Computed values

## BrCl₂PSc₂ (P4/mmm)
PET-MAD-S 1.6 (machine-learned potential) results
K0: 66 GPa

## N₆Nb₂TaV₃ (Amm2)
r²SCAN results
atomic volume: 10 Å³/atom

## gamma-GaSe, 2D form, layer count 3
PET-OMat-S+D3(BJ) (machine-learned potential) results
cleaving energy: 0.3 J/m^2

## LaYO3 (P3m1), (11-20) surface, 7.6 Å film
HSE06@PBE results
electron affinity χ: 1.1 eV

## Ca3Al2Ge2 (Immm), neutral Ge interstitial, 35-atom cell
GGA-PBE results
maximum host-atom displacement: 1.248 Å

## ordered NiGe₀.₅Si₀.₅ (P2₁/m), (010) face, 10.1 Å thick film
GGA-PBEsol results
density of states N(E) averaged over approximately EF ± 0.2 eV: 0.395 states/eV per atom

## RbSbF6 (R-3)
LDA results
computed maximum gap around the Fermi energy: 4.395 eV
computed highest occupied to lowest unoccupied eigenvalue gap: 4.395 eV

## MgFeF4 (Cmmm), (100) surface, 13.3 Å film
GGA-PBEsol results
average nearest-neighbor distance: 1.979 Å
film thickness (nucleus to nucleus): 12.78 Å
minimum nearest-neighbour distance: 1.879 Å